We ran r2SCAN+SOC on a TiV$_2$Ru(110) slab (F$\bar{4}$3m, No. 216) (t$_{film}$ = 6.4 Å) and found that its γ$_{surf}$ is 2.7 J m⁻². When a CaRhIrSn$_2$(100) slab (P4/nmm, No. 129) (t$_{film}$ = 6.6 Å) is calculated with MACE-MPA-0 (machine-learned potential), the γ$_{surf}$ is 0.9 J m⁻². We ran DFT-HSE06 on a Zr$_2$WSi$_2$(100) slab (P4/mbm, No. 127) (t$_{film}$ = 13.3 Å) (remark: doubtful: it includes the strain energy of another functional's geometry) and found that its γ$_{surf}$ is 2.8 J m⁻². When the (001) surface of TiTaMo2 (Cmcm) (9.0 Å film) is calculated with EAM (force field), the γ$_{surf}$ is 1.9 J m⁻². We ran SevenNet-l3i5 (machine-learned potential) on a CsPb$_2$F$_5$(100) slab (I4/mmm, No. 139) (t$_{film}$ = 4.7 Å) (remark: doubtful: the cells may differ in a second way, such as a distortion that only some of them made, so their differences needn't come from the stated change) and found that its γ$_{surf}$ is 0.1 J m⁻². When a Ti$_2$Ga$_5$(100) slab (P4/mbm, No. 127) (t$_{film}$ = 13.6 Å) is calculated with DFT-HSE06 (remark: doubtful: it includes the strain energy of another functional's geometry), the γ$_{surf}$ is 1.7 J m⁻². When the (100) surface of Tb2Co2Al (Immm) (8.1 Å film) is calculated with DFT-PBEsol, the γ$_{surf}$ is 1.5 J m⁻². We ran BEEF-vdW on an ordered Cd$_{0.5}$Zn$_{0.5}$O(010) slab (Cmc2$_1$, No. 36) (t$_{film}$ = 6.3 Å) (remark: doubtful: it includes the strain energy of another functional's geometry) and found that its γ$_{surf}$ is 1.0 J m⁻². When the (100) surface of SrZn2Sn2 (P21/m) (14.0 Å film) is calculated with rev-vdW-DF2 (remark: doubtful: it includes the strain energy of another functional's geometry), the γ$_{surf}$ is 0.6 J m⁻². When a Ta$_3$S$_4$(0001) slab (P6$_3$/m, No. 176) (t$_{film}$ = 5.0 Å) is calculated with N12 (remark: doubtful: it includes the strain energy of another functional's geometry), the γ$_{surf}$ is 1.1 J m⁻². We ran vdW-DF-C09 on the (100) surface of Y3CBi (P4/mbm) (10.3 Å film) (remark: doubtful: it includes the strain energy of another functional's geometry) and found that its γ$_{surf}$ is 1.4 J m⁻². When a Hf$_2$TaMoSi$_2$(100) slab (Pmn2$_1$, No. 31) (t$_{film}$ = 3.5 Å) is calculated with PET-OMAD-S (machine-learned potential), the γ$_{surf}$ is 2.6 J m⁻². We ran DFT-HSE06 on an Au$_3$Ag$_7$(001) slab (C2/m, No. 12) (t$_{film}$ = 14.3 Å) (remark: doubtful: it includes the strain energy of another functional's geometry) and found that its γ$_{surf}$ is 1.0 J m⁻². When a HfTa$_3$C$_2$As$_2$(11$\bar{2}$0) slab (P3m1, No. 156) (t$_{film}$ = 6.6 Å) is calculated with PET-OMat-S (machine-learned potential), the γ$_{surf}$ is 2.1 J m⁻². When a TlHfS$_2$Cl(100) slab (P2$_1$/m, No. 11) (t$_{film}$ = 16.0 Å) is calculated with DFT (LDA) (remark: doubtful: it includes the strain energy of another functional's geometry), the γ$_{surf}$ is 0.2 J m⁻². We ran DFT-PBEsol on the (10-10) surface of RuCoCu (P-3m1) (4.5 Å film) and found that its γ$_{surf}$ is 2.6 J m⁻². When the (11-20) surface of RbGeO6I (P312) (5.1 Å film) is calculated with DFT (LDA) (remark: doubtful: it includes the strain energy of another functional's geometry), the γ$_{surf}$ is 0.9 J m⁻². We ran optB88-vdW on a Co$_3$Cu$_2$(10$\bar{1}$1) slab (R$\bar{3}$m, No. 166) (t$_{film}$ = 4.3 Å) (remark: doubtful: it includes the strain energy of another functional's geometry) and found that its γ$_{surf}$ is 2.5 J m⁻². When the (100) surface of Se (Cmcm) (12.4 Å film) is calculated with DFT-PBEsol, the γ$_{surf}$ is 0.3 J m⁻². When Se (P3121) is measured, the mean surface energy is 0.291 J/m² (sessile drop). We ran N12 on the (010) surface of Pd4Ni2Ge2Si (Amm2) (21.7 Å film) (remark: doubtful: it includes the strain energy of another functional's geometry) and found that its γ$_{surf}$ is 1.8 J m⁻². When the RbK2OsO4(1 0 0) surface (I-4m2, #119) (6.3 Å slab) is calculated with DFT-HSE06 (remark: doubtful: it includes the strain energy of another functional's geometry), the γ$_{surf}$ is 0.3 J m⁻². We ran DFT (LDA) on a CaZrIr$_2$(110) slab (P4/mmm, No. 123) (t$_{film}$ = 11.4 Å) (remark: doubtful: it includes the strain energy of another functional's geometry) and found that its γ$_{surf}$ is 1.9 J m⁻². When the (110) surface of NiO2F (C2221) (4.0 Å film) is calculated with r2SCAN+SOC (remark: doubtful: it includes the strain energy of another functional's geometry), the γ$_{surf}$ is 0.4 J m⁻². We ran TM on a Sc$_2$FeAl$_4$Ge$_2$(001) slab (I4/mmm, No. 139) (t$_{film}$ = 9.4 Å) and found that its γ$_{surf}$ is 1.0 J m⁻².